1. BP (F-43m) with C replacing 1.56% of the B atoms (6.7×10²⁰ cm⁻³), periodically doped with neutral impurities, r2SCAN cell parameters from before doping, excluding SOC: TASK on r2SCAN geometries (remark: not checked against measurements; the mass is rough, as the band is strongly mixed) v_doped/v_undoped (band velocity at the Fermi surface, supercell folding corrected) 1
2. GaAlAs₂ in the P-4m2 structure with 6.25% substitution of Al by Si (6.8×10²⁰ cm⁻³), chemically ordered alloy, periodic neutral impurities, r2SCAN lattice of the undoped host, spin-orbit coupling neglected: r2SCAN (remark: not checked against measurements) v_doped/v_undoped (band velocity at the Fermi surface, supercell folding corrected) 0.97, unfolded-band spectral weight at kF 94 %, proportion of the band's wavefunction weight on Si sites at E = EF 3.8 %, fraction of the band on the replaced host atom prior to doping, at the Fermi surface 0.9 %
3. InGaZnO4 (R3m) with Te on 11.1% of the In sites (1.4×10²¹ cm⁻³), crystal with Ga and Zn in separate layers, periodic array of neutral dopants, at the undoped r2SCAN lattice, site symmetry m, no spin-orbit coupling: r2SCAN (remark: not checked against measurements; another form is close in energy, and other methods may prefer it) v_doped/v_undoped (band velocity at the Fermi surface, supercell folding corrected) 0.91, unfolded-band spectral weight at kF 85 %, proportion of the band's wavefunction weight on Te sites at E = EF 4.3 %, fraction of the band on the replaced host atom prior to doping, at the Fermi surface 3.0 %
4. GaAs (F-43m) with Y on 6.25% of the Ga sites (1.4×10²¹ cm⁻³), periodic array of neutral dopants, at the undoped r2SCAN lattice, no spin-orbit coupling: HSE06 on r2SCAN geometries (remark: not checked against measurements) doped-to-undoped conduction band velocity ratio at the filling level for one electron per dopant, corrected for supercell band folding 0.93, Bloch spectral weight of the unfolded CB where EF would lie if each dopant donated one electron 78 %, Y-projected weight of the conduction band at the EF expected for one electron per dopant 12 %, percentage contribution of the replaced atom to the undoped conduction band, at the level it would fill to if each dopant gave one electron 3.9 %
5. BP (F-43m) with Se on 6.25% of the P sites (2.7×10²¹ cm⁻³), periodic array of neutral dopants, at the undoped r2SCAN lattice, no spin-orbit coupling: HSE06 on r2SCAN geometries (remark: not checked against measurements) v_doped/v_undoped (band velocity at the Fermi surface, supercell folding corrected) 1, unfolded-band spectral weight at kF 90 %, proportion of the band's wavefunction weight on Se sites at E = EF 7.0 %, fraction of the band on the replaced host atom prior to doping, at the Fermi surface 3.9 %
6. S-doped 2H-WSe₂ (P63/mmc) with 2.08% of Se sites substituted (6.7×10²⁰ cm⁻³), bulk layered host at its undoped r2SCAN+rVV10 lattice constants, regularly spaced neutral dopants, without spin-orbit effects: r2SCAN on r2SCAN+rVV10 geometries (remark: not checked against measurements) doped-to-undoped conduction band velocity ratio at the filling level for one electron per dopant, corrected for supercell band folding 0.99, Bloch spectral weight of the unfolded CB where EF would lie if each dopant donated one electron 99 %, S-projected weight of the conduction band at the EF expected for one electron per dopant 0.3 %, percentage contribution of the replaced atom to the undoped conduction band, at the level it would fill to if each dopant gave one electron 0.5 %
7. GaAlAs₂ in the P-4m2 structure with 3.12% substitution of As by Se (6.8×10²⁰ cm⁻³), chemically ordered alloy, periodic neutral impurities, r2SCAN lattice of the undoped host, spin-orbit coupling neglected: TASK on r2SCAN geometries (remark: not checked against measurements) v_doped/v_undoped (band velocity at the Fermi surface, supercell folding corrected) 0.99, unfolded-band spectral weight at kF 93 %, proportion of the band's wavefunction weight on Se sites at E = EF 3.0 %, fraction of the band on the replaced host atom prior to doping, at the Fermi surface 1.2 %
8. C-doped 2H-WSe₂ (P63/mmc) with 2.08% of Se sites substituted (6.7×10²⁰ cm⁻³), bulk layered host at its undoped r2SCAN+rVV10 lattice constants, regularly spaced neutral dopants, without spin-orbit effects: LAK on r2SCAN+rVV10 geometries (remark: not checked against measurements) unfolded valence-band dispersion velocity relative to the undoped valence band, at the energy where one hole per dopant would be accommodated 0.69, fraction of spectral weight preserved in the unfolded valence band at the energy that one hole per impurity atom would reach 81 %, share of the band on C in the valence band at the level that one hole per dopant would reach 1.4 %, pre-doping valence-band weight on the substituted host atom at the energy reached by one hole per dopant 0.5 %